With LAK, we obtain for Rb$_2$GeBr$_2$I$_2$ (I4/mmm, tetragonal) (+2% biaxial strain in the (001) plane) a hole effective mass (harmonic mean over directions) of 0.283 m0, a total energy per atom referenced to zero strain of 3.830 meV atom⁻¹ and an average in-plane stress (tensile positive) of 0.738 GPa.